| Formula | Space group | Case | Method | Remark | Result |
|---|---|---|---|---|---|
| SiIOCH3(a) → SiOCH3(a) + I(a) on the Si-terminated (10-12) face of NbSi2 | - | - | optB88-vdW//rev-vdW-DF2 | not checked against measurements; the surface itself rearranges | reaction energy (each species adsorbed separately) -0.73 eV |
| c-CH(Si)CHCHCHCH on CoSi2(110) with mixed Co/Si termination | - | - | RPBE//rev-vdW-DF2 | the same calculation in rev-vdW-DF2 missed its lab check | formation energy (against SiH4(g), CH4(g) and H2(g)) 6.16 eV |
| amorphous HfF4 | - | reaction HfI2* + F* + SiI4(g) → HfI3* + SiFI3(g) at a top Hf atom (originally bonded to 6 F), 1.39 nm² cell | HSE06-D3(BJ)//r²SCAN+rVV10 | not checked against measurements; a state may be metastable; one site of one small amorphous model | reaction energy of the ligand's uptake 0.04 eV |
| the gas-phase dissociative ionization e⁻ + InMe(NH2) → InMe⁺ + NH2 + 2 e⁻ | - | - | PBE0-D3(BJ)//ωB97X-D3(BJ) | not checked against measurements | thermochemical threshold energy at 0 K 8.91 eV |
| antimony cluster (n = 4) on a bare TiN(111) substrate with an titanium-terminated surface | - | lowest-energy structure found, unreacted with the surface | r²SCAN+rVV10 | this method missed its lab check; the program warned about an electronic state; the slab's magnetism may be an artefact | binding energy per atom against isolated adatoms (positive if bound) 0.02 eV; energy to detach one atom as an isolated adatom 0.03 eV; binding energy per atom against free atoms (positive if bound) 4.85 eV; energy to split into adsorbed clusters of 2 and 2 atoms 0.07 eV |
| InGaZnO4 | P2/m | Pt on Ga's site, Ga and Zn ordered in rows, charge +2, spin 1/2, about C1 symmetry, nucleus: In with 6 O at 2.13 to 2.25 Å, 3.68 Å from the atom with the most spin | DD-PBE0 on HSE06 geometries | the sign means little, as η is near 1 | quadrupole coupling eQVzz/h of ¹¹⁵In 158 MHz |
| amorphous TiO2 with 4.1 OH per nm² | - | reaction O-H* + Ru(EtCp)(NC4H4) → O-Ru(EtCp)* + pyrrole (Ru(EtCp)(NC4H4) = (ethylcyclopentadienyl)(pyrrolyl)ruthenium), 1.46 nm² cell, gas at 10 Pa | transition-state theory on HSE06-D3(BJ)//r²SCAN+rVV10 | not checked against measurements; one patch of a glass that a learned potential made; with estimated vibrations | Arrhenius activation energy of desorption of the gaseous product (250 °C) 0.82 eV; log10 of the rate constant of desorption of the gaseous product in s⁻¹ (250 °C) 8.4 |
| isolated Y atom on substrate-free 1T-SnS2 single layer with a cross-layer S vacancy pair on nearest-neighbour top and bottom sites | - | - | r²SCAN+rVV10 | not checked against measurements | barrier to pass through the sheet from its deepest site 2.62 eV |
| amorphous In-Zn oxide (In:Zn = 5:1) | - | In atom (bonded to 6 O at 2.13 to 2.32 Å) (the lower in coupling of 2 such), defect-free, quenched sample 1 | r²SCAN with semicore states | such values missed their lab check, which had only other elements; a learned potential made the glass | quadrupole coupling C_Q of ¹¹⁵In -178 MHz |
| Al0.75Sc0.25N:As (wurtzite, 2.08% of anion sites substituted) | - | zero external stress, random alloy modelled by one Al36Sc12N47As SQS | r²SCAN+rVV10 | - | effective coordination number of As 4.1; mean bond length of As 2.370 Å |
| BN | F-43m | O on N's site, charge 0, spin 1/2, about Td symmetry, nucleus: B with 4 N at 1.56 to 1.57 Å, 2.56 Å from the atom with the most spin, mean of 12 alike | HSE06 | this charge is never the stable one; may not be the lowest state of this charge; not fully relaxed; the cell is far too small for this state; in a test radical the isotropic part was over 25% off the all-electron value | isotropic ¹¹B hyperfine coupling a 0.36 MHz; axial ¹¹B hyperfine coupling b (A∥ = a + 2b) 0.58 MHz |
| Ge(OH)3-OGeH3 (GeO2 cluster model) + HF + H3O⁺ at TS1 of aqueous Ge-O bond cleavage | - | 3 further explicit waters, etchant at 1 mol/L, its parts already together, associative path; at this point: Ge-F forms and 2 H transfers | B3LYP-D4/C-PCM | - | Ge-O distance (bond to the leaving group) 1.769 Å; magnitude of the imaginary frequency 170 cm-1; Ge-F distance (forming bond) 2.352 Å; angle between the forming bond and the bond to the leaving group 83 degrees |